DFT results

| Compound | Functional | Result |
|---|---|---|
| Im-3m Mo(110) on P-31m BaSb2O6(10-11) | r2SCAN+rVV10 | shortest distance across the interface 2.07 Å; interface dipole 0.718 eV |
| Imm2 Cu2SnTe3(010) on I-42m Cu2CdGeTe4(103), fit 2 | r2SCAN+rVV10 | shortest distance across the interface 2.54 Å; interface dipole -0.216 eV |
| ZrGe₂(001)/AgAlTe₂(110) interface, lattice match 3 | r2SCAN+rVV10 | shortest distance across the interface 2.52 Å; interface dipole -0.455 eV |
| F-43m NiMnSb(110) on P3121 B2O3(10-11), fit 2 | r2SCAN+rVV10 | shortest distance across the interface 2.16 Å; interface dipole -0.0348 eV |
| Ta₂N(0001)/BaMg₂Sb₂(0001) interface | r2SCAN+rVV10 | shortest distance across the interface 2.77 Å; interface dipole 1.70 eV |
| YPt₂(110)/YAlO₃(001) interface | r2SCAN+rVV10 | shortest distance across the interface 2.17 Å; interface dipole 0.357 eV |
| VB(010)/Ni(111) interface | r2SCAN+rVV10 | shortest distance across the interface 2.32 Å |
| ThTe(110)/cubic GeTe(100) interface | r2SCAN+rVV10 | shortest distance across the interface 3.11 Å; interface dipole -1.56 eV |
| Al(110)/CaIn₂P₂(10-10) interface | r2SCAN+rVV10 | shortest distance across the interface 2.43 Å; interface dipole 0.803 eV |
| Ag(111)/Zr₃GeO₈(101) interface | r2SCAN+rVV10 | shortest distance across the interface 2.41 Å; interface dipole 0.664 eV |
| Au(111)/BiO₂(111) interface, lattice match 2 | r2SCAN+rVV10 | shortest distance across the interface 2.13 Å; interface dipole -0.974 eV |
| Fm-3m Au(111) on P-3m1 La2O3(0001) | r2SCAN+rVV10 | shortest distance across the interface 2.40 Å; interface dipole 1.17 eV |
| Ta(110)/Sm₂O₂Se(01-11) interface | r2SCAN+rVV10 | shortest distance across the interface 2.07 Å; interface dipole 2.31 eV |
| Fm-3m CoSi2(111) on R-3c NaNO3(0001) | r2SCAN+rVV10 | shortest distance across the interface 1.59 Å; interface dipole 0.663 eV |
| Fm-3m Cu(110) on R-3 Ba2BiSbO6(10-14) | r2SCAN+rVV10 | shortest distance across the interface 1.95 Å; interface dipole 0.560 eV |
| YPt₃(100)/BeO₂H₂(001) interface | r2SCAN+rVV10 | shortest distance across the interface 2.14 Å; interface dipole 0.479 eV |
| NbSe₂(0001)/BaHCl(001) interface | r2SCAN+rVV10 | shortest distance across the interface 3.37 Å; interface dipole 0.0663 eV |
| Mg(0001)/Bi₂Te₂Se(0001) interface | r2SCAN+rVV10 | shortest distance across the interface 2.93 Å; interface dipole -0.354 eV |
| Fm-3m HoTe(100) on Fm-3m KCl(100), fit 2 | r2SCAN+rVV10 | shortest distance across the interface 2.80 Å; interface dipole 1.03 eV |
| RuAl(110)/GdAlO₃(100) interface | r2SCAN+rVV10 | shortest distance across the interface 1.95 Å; interface dipole 1.06 eV |
| CuAl₂(211)/TlInS₂(0001) interface | r2SCAN+rVV10 | shortest distance across the interface 2.53 Å; interface dipole 0.690 eV |
| P63/mmc Mg(0001) on R-3c AlF3(0001) | r2SCAN+rVV10 | shortest distance across the interface 1.96 Å; interface dipole -2.46 eV |
| Fd-3m C(111) on F-43m AlSb(111)B, fit 2 | r2SCAN+rVV10 | shortest distance across the interface 2.05 Å |
| BPO₄(100)/BiPO₄(10-10) interface | r2SCAN+rVV10 | shortest distance across the interface 1.44 Å |
| Sr(10-10)/Sr₃GeO(010) interface | r2SCAN+rVV10 | shortest distance across the interface 2.31 Å; interface dipole 0.628 eV |
| TaAs₂(100)/GeSe(100) interface | r2SCAN+rVV10 | shortest distance across the interface 2.55 Å; interface dipole 0.931 eV |
| Pa(101)/AgInTe₂(110) interface | r2SCAN+rVV10 | shortest distance across the interface 3.09 Å; interface dipole -0.814 eV |
| Hf(10-11)/BiTaO₄(010) interface | r2SCAN+rVV10 | shortest distance across the interface 1.99 Å; interface dipole 1.89 eV |
| δ-NbN(100)/AgSbF₆(100) interface, lattice match 2 | r2SCAN+rVV10 | shortest distance across the interface 1.97 Å; interface dipole -1.81 eV |
| Ag(110)/Y₂Ti₂O₇(110) interface | r2SCAN+rVV10 | shortest distance across the interface 2.33 Å; interface dipole 0.795 eV |
| R-3m B(11-20) on P3121 GeO2(10-11) | r2SCAN+rVV10 | shortest distance across the interface 1.41 Å; interface dipole -0.00388 eV |
| Pm-3m ErMg(110) on R-3 ZnSnF6(01-12) | r2SCAN+rVV10 | shortest distance across the interface 1.95 Å; interface dipole -2.55 eV |